DFT results

formula & symmetry & theory & result \\
\hline
rhombohedral PbNb2O6 & R3m & r²SCAN & avg. Bader charge (Pb) 1.47 e; avg. Bader charge (Nb) 2.88 e; avg. Bader charge (O) -1.20 e \\
C17H8Br2O3 & C2/c & r²SCAN+rVV10 & avg. Bader charge (C) 0.16 e; avg. Bader charge (H) 0.11 e; avg. Bader charge (O) -1.15 e; avg. Bader charge (Br) -0.09 e \\
Bi1 O8 Rb1 Se2 & P-3 & r²SCAN & avg. Bader charge (Rb) 0.92 e; avg. Bader charge (Bi) 2.17 e; avg. Bader charge (Se) 2.96 e; avg. Bader charge (O) -1.13 e \\
Hf4C3P & R-3m & r²SCAN & avg. Bader charge (Hf) 2.00 e; avg. Bader charge (C) -2.13 e; avg. Bader charge (P) -1.58 e \\
Ag5 Al5 Zn2 & C2/m & r²SCAN & avg. Bader charge (Ag) -0.57 e; avg. Bader charge (Zn) -0.02 e; avg. Bader charge (Al) 0.58 e \\
Bi4 Te3 & R-3m & r²SCAN+rVV10 & avg. Bader charge (Bi) 0.39 e; avg. Bader charge (Te) -0.53 e \\
Sr₂CmSbO₆ & P2₁/c & r²SCAN & avg. Bader charge (Sr) 1.62 e; average Bader charge of Cm 2.08 e; avg. Bader charge (Sb) 3.03 e; avg. Bader charge (O) -1.39 e \\
Li1 O8 Sb1 Ta2 & Cmmm & r²SCAN & avg. Bader charge (Li) 0.91 e; avg. Bader charge (Ta) 3.04 e; avg. Bader charge (Sb) 3.15 e; avg. Bader charge (O) -1.27 e \\
ordered YGa₁.₅Al₀.₅ & Cm & r²SCAN & avg. Bader charge (Y) 1.51 e; avg. Bader charge (Ga) -1.13 e; avg. Bader charge (Al) 0.38 e \\
Ga2 Pt2 Sr1 & P4/nmm & r²SCAN & avg. Bader charge (Sr) 1.44 e; avg. Bader charge (Pt) -1.22 e; avg. Bader charge (Ga) 0.50 e \\
Bi2 Fe1 Pd1 Zr2 & I-42d & r²SCAN & avg. Bader charge (Zr) 1.48 e; avg. Bader charge (Fe) -0.81 e; avg. Bader charge (Pd) -1.18 e; avg. Bader charge (Bi) -0.48 e \\
C6H18CoHgN4Sb2Se5 & P-1 & r²SCAN+rVV10 & avg. Bader charge (Se) -0.72 e \\